Crystal	Symmetry	System	Theory	Remark	Decohesion energy without relaxation at a separation of 1.05 Å beyond the equilibrium interplanar spacing [J/m^2]	Decohesion energy without relaxation at a separation of 1.4 Å beyond the equilibrium interplanar spacing [J/m^2]	Decohesion energy without relaxation at a separation of 1.9 Å beyond the equilibrium interplanar spacing [J/m^2]	Decohesion energy without relaxation at a separation of 2.6 Å beyond the equilibrium interplanar spacing [J/m^2]	Decohesion energy without relaxation at a separation of 3.6 Å beyond the equilibrium interplanar spacing [J/m^2]	Decohesion energy for complete rigid separation [J/m^2]
AlTi2C	P63/mmc, no. 194	(10-10) cleavage, MAX-phase structure, a corrugated cut whose sides interlock by 0.88 Å, with Al outermost on both sides	r2SCAN	r2SCAN probably overstates the clean faces' magnetism; this cut was chosen for its relaxed work, and a flat one may break fewer bonds	2.618	3.305	3.852	4.150	4.305	4.409